Simulation summary

BiSb3V4O16 in P2 by GGA-PBEsol (remark: doubtful: the cell and its end members may not have kept one structure) → excess enthalpy over a mechanical mixture of Pbcn BiVO4 and Pbcn SbVO4 0.950 meV per atom